First-principles data

Compound; Space group; Case; Theory; Result; measured
MgSnAs2; R3m, no. 160; -; PBE; "lattice constant a 4.341 Å; lattice constant c 21.07 Å; density 4.242 g/cm³; mean distance to the nearest neighbour 2.615 Å; shortest distance from Sn to its first shell of neighbours 2.573 Å; longest distance from Sn to its first shell of neighbours 2.755 Å"; -
Zn3Pt3Si2; Pmmm, no. 47; at 12 GPa; PBEsol; "lattice constant a 3.837 Å; lattice constant b 3.919 Å; lattice constant c 6.999 Å; density 13.21 g/cm³; mean distance to the nearest neighbour 2.583 Å; shortest distance from Si to its first shell of neighbours 2.575 Å"; -
GaAlO3; P21; -0.75% uniaxial strain along [100]; PBEsol; "lattice constant a 5.572 Å; lattice constant b 5.013 Å; lattice constant c 5.669 Å; density 3.478 g/cm³; mean distance to the nearest neighbour 1.746 Å; shortest distance from O to its first shell of neighbours 1.699 Å"; -
Rb2CdFeF6; P4/mmm, no. 123; -; PBE+U; "lattice constant a 4.411 Å; lattice constant c 8.653 Å"; -
ordered W0.5Mo0.5S2; P-3m1, no. 164; -0.5% biaxial strain in the (0001) plane; PBE+D3(BJ); "lattice constant a 3.136 Å; lattice constant c 24.27 Å; density 6.555 g/cm³; mean distance to the nearest neighbour 2.400 Å; shortest distance from W to its first shell of neighbours 2.404 Å; longest distance from W to its first shell of neighbours 2.404 Å"; -
Cr2SbO6; P42/mnm, no. 136; -; PBE+U; "lattice constant a 4.610 Å; lattice constant c 9.209 Å"; -
Ga5AlP6; C222; -2.4% biaxial strain in the (001) plane; r2SCAN; "lattice constant a 5.326 Å; lattice constant b 15.98 Å; lattice constant c 5.569 Å; density 3.935 g/cm³; mean distance to the nearest neighbour 2.341 Å; shortest distance from Ga to its first shell of neighbours 2.340 Å"; -
WSiC2; Cm; -0.5% uniaxial strain along [100]; r2SCAN; "lattice constant a 26.78 Å; lattice constant b 3.089 Å; lattice constant c 5.611 Å; density 8.457 g/cm³; mean distance to the nearest neighbour 1.917 Å; shortest distance from C to its first shell of neighbours 1.823 Å"; -
tetragonal SrWO4; -; -; r2SCAN; "lattice constant a 5.445 Å; lattice constant c 11.94 Å; density 6.293 g/cm³; mean distance to the nearest neighbour 1.927 Å"; a = 5.41, c = 11.92 Å (H0_4 type), density 6.372 g/cm³ (tetragonal, X-ray)
rhombohedral Sb; -; -0.75% uniaxial strain along [0001]; PBE; "lattice constant a 4.383 Å; lattice constant c 11.40 Å; density 6.394 g/cm³; mean distance to the nearest neighbour 2.955 Å; shortest distance from Sb to its first shell of neighbours 2.955 Å; longest distance from Sb to its first shell of neighbours 2.955 Å"; "unstrained Sb (A7, R-3m): a = 4.308 Å (298 K, hexagonal axes); unstrained Sb (hexagonal, R-3m): density 6.69 g/cm³ (293 K)"
TaTi2PdSi4; Pmmm, no. 47; at 10 GPa; PBEsol; "lattice constant a 3.629 Å; lattice constant b 4.186 Å; lattice constant c 7.164 Å; density 7.559 g/cm³; mean distance to the nearest neighbour 2.531 Å; shortest distance from Si to its first shell of neighbours 2.511 Å"; -
ordered GeS0.5Se0.5; Pmn21, no. 31; +1.5% biaxial strain in the (010) plane; rev-vdW-DF2; "lattice constant a 3.842 Å; lattice constant b 21.48 Å; lattice constant c 4.429 Å; density 4.657 g/cm³; mean distance to the nearest neighbour 2.505 Å; shortest distance from Ge to its first shell of neighbours 2.438 Å"; -